{"compound": "ZnGeN₂", "space_group": "P6̄m2, #187", "method": "optB88-vdW", "density of states within about 0.2 eV of the Fermi level [states/eV per atom]": 0.378, "mean Fermi velocity [10⁵ m/s]": 3.393}